DFT results

compound; symmetry; theory; remark; result
Ti2SnS5Se; P3m1; optB88-vdW; -; formation energy from the elements -1.1 eV/atom
BAl3SbAs3; P3m1; DFT (PBEsol); without LO-TO splitting; top zone-centre optical mode 595 cm-1